ZrRuCoGa (F-43m) / r2SCAN / bulk elastic modulus: 197 GPa
SrIn (Pm-3m) / PET-OMAD-S (machine-learned potential) / bulk elastic modulus: 31 GPa
LiPt$_2$Zr (No. 123) / PBEsol (remark: doubtful) / bulk elastic modulus: 157 GPa
Rh2Mg2Sn (P-3m1) / PET-OMAD-S (machine-learned potential) / bulk elastic modulus: 100 GPa